At the r2SCAN level, Pt2AlSi (P21/m) shows a formation energy of -0.8 eV/atom.

According to r2SCAN, YZrSn (P4/nmm) has an electrons per atom (filled shells, Y 4d) of 1.9, a band centre from the Fermi level (filled shells, Y 4d) of -1.77 eV, an electrons per atom (filled shells, Zr 4d) of 3.1, a band centre from the Fermi level (filled shells, Zr 4d) of -1.29 eV, an electrons per atom (filled shells, Sn 5s) of 1.3 and a band centre from the Fermi level (filled shells, Sn 5s) of -7.59 eV.

At the r2SCAN level, Ti3Nb3Si2 (R32) shows a mean Bader basin volume (Ti) of 11.2 Å³, a mean Bader basin volume (Nb) of 17.7 Å³ and a mean Bader basin volume (Si) of 20.8 Å³.

According to r²SCAN+rVV10, Rb2HgPdBr6 (I4/mmm) has an energy above hull of 19 meV/atom, a cohesive energy of 2.67 eV/atom, a density of 4.93 g/cm³ and a formation energy with spin-orbit coupling of -1.092 eV/atom.